Computed values

| Formula | Symmetry | Case | Functional | Surface formation energy [J/m²] | measured |
|---|---|---|---|---|---|
| (311) platinum surface | Fm3̄m, no. 225 | - | DFT (r2SCAN) | 1.9 | Pt (Fm-3m): mean surface energy 2.28 J/m² (solid at melting point) |
| (211) CsK₃Li₁₂Si₄O₁₆ surface | I4/m, no. 87 | - | DFT (r2SCAN) | 0.7 | - |
| IrAsSe | P213 | (100) surface | DFT (r2SCAN) | 1.4 | - |
| (110) C₆ON₄ surface | P2₁/c, no. 14 | - | r2SCAN+rVV10 | 0.2 | - |
| (110) Mg₂PdCd₂ surface | I4/mmm, no. 139 | - | DFT (r2SCAN) | 0.8 | - |
| (105) CeCo₂Si₂ surface | I4/mmm, no. 139 | - | DFT (r2SCAN) | 1.7 | - |
| (110) Gd₃FeO₆ surface | Cmc2₁, no. 36 | - | DFT (r2SCAN) | 1.0 | - |
| (31̄2̄1) La₃Au₄ surface | R3̄, no. 148 | - | DFT (r2SCAN) | 0.9 | - |
| (111) ScIrAl surface | Pnma, no. 62 | - | DFT (r2SCAN) | 1.8 | - |
| (101̄1) ZnGeTeO₆ surface | P321, no. 150 | - | DFT (r2SCAN) | 1.0 | - |
| CuGa2Te4 | I-4 | (213) surface | DFT (r2SCAN) | 0.3 | - |
| LuRhGe | Pnma | (100) surface | r2SCAN+rVV10 | 2.0 | - |